Within r²SCAN, Al10Ru2Sr (space group Cmcm, No. 63) is found to have a states at the Fermi level per eV per atom of its element (Sr 4d) of 0.32, a states at the Fermi level per eV per atom of its element (Ru 4d) of 0.47 and a states at the Fermi level per eV per atom of its element (Al 3p) of 0.23.

Within r²SCAN, Ag2AuGaY4 (space group R-3m, No. 166) is found to have a states at the Fermi level per eV per atom of its element (Y 4d) of 0.82, a states at the Fermi level per eV per atom of its element (Ag 4d) of 0.073, a states at the Fermi level per eV per atom of its element (Au 5d) of 0.058, a states at the Fermi level per eV per atom of its element (Ga 4s) of 0.022 and a states at the Fermi level per eV per atom of its element (Ga 4p) of 0.52.

Within r²SCAN, AsGe3La2Pt4 (space group P-4m2, No. 115) is found to have a states at the Fermi level per eV per atom of its element (La 5d) of 0.80, a states at the Fermi level per eV per atom of its element (La 4f) of 0.13, a states at the Fermi level per eV per atom of its element (Pt 5d) of 0.40, a states at the Fermi level per eV per atom of its element (Ge 4s) of 0.074, a states at the Fermi level per eV per atom of its element (Ge 4p) of 0.50 and a states at the Fermi level per eV per atom of its element (As 4s) of 0.12.

Within r²SCAN, Ca2MgAu3Zn4 (space group P-4m2) is found to have a states at the Fermi level per eV per atom of its element (Ca 3d) of 0.62, a states at the Fermi level per eV per atom of its element (Au 5d) of 0.060 and a states at the Fermi level per eV per atom of its element (Zn 3d) of 0.005.

Within r²SCAN, Pd8CuAl2 (space group C2/m) is found to have a states at the Fermi level per eV per atom of its element (Pd 4d) of 0.33, a states at the Fermi level per eV per atom of its element (Cu 3d) of 0.15 and a states at the Fermi level per eV per atom of its element (Al 3p) of 0.29.

Within r²SCAN, FeNi3 (space group P-6m2) is found to have a states at the Fermi level per eV per atom of its element (Fe 3d) of 0.36 and a states at the Fermi level per eV per atom of its element (Ni 3d) of 0.75.

AuBaPZn2 (space group I4mm, No. 107) was studied in r²SCAN, where its states at the Fermi level per eV per atom of its element (Ba 5d) equals 0.35, its states at the Fermi level per eV per atom of its element (Au 5d) equals 0.054, its states at the Fermi level per eV per atom of its element (Zn 3d) equals 0.004 and its states at the Fermi level per eV per atom of its element (P 3p) equals 0.16.

NbNi12Sn3 (space group P4/mmm, No. 123) was studied in r²SCAN, where its states at the Fermi level per eV per atom of its element (Nb 4d) equals 0.15, its states at the Fermi level per eV per atom of its element (Ni 3d) equals 0.23, its states at the Fermi level per eV per atom of its element (Sn 5s) equals 0.003 and its states at the Fermi level per eV per atom of its element (Sn 5p) equals 0.19.

Ge3Sc2Zn3 (space group Pmmm, No. 47) was studied in r²SCAN, where its states at the Fermi level per eV per atom of its element (Sc 3d) equals 0.59, its states at the Fermi level per eV per atom of its element (Zn 3d) equals 0.009, its states at the Fermi level per eV per atom of its element (Ge 4s) equals 0.047 and its states at the Fermi level per eV per atom of its element (Ge 4p) equals 0.23.

Within r²SCAN, La5Sn13 (space group Immm) is found to have a states at the Fermi level per eV per atom of its element (La 5d) of 0.43, a states at the Fermi level per eV per atom of its element (La 4f) of 0.077, a states at the Fermi level per eV per atom of its element (Sn 5s) of 0.030 and a states at the Fermi level per eV per atom of its element (Sn 5p) of 0.28.

Sc2AuZn (space group Fm-3m) was studied in r²SCAN, where its states at the Fermi level per eV per atom of its element (Sc 3d) equals 0.82, its states at the Fermi level per eV per atom of its element (Au 5d) equals 0.11 and its states at the Fermi level per eV per atom of its element (Zn 3d) equals 0.010.

Within r²SCAN, GePd2Pt (space group Fmmm, No. 69) is found to have a states at the Fermi level per eV per atom of its element (Pd 4d) of 0.12, a states at the Fermi level per eV per atom of its element (Pt 5d) of 0.15, a states at the Fermi level per eV per atom of its element (Ge 4s) of 0.037 and a states at the Fermi level per eV per atom of its element (Ge 4p) of 0.085.